Cu2CoSnS4 (I-42m) / DFT (r2SCAN) / heat capacity per unit mass at constant volume and 298 K 0.418 J g⁻¹ K⁻¹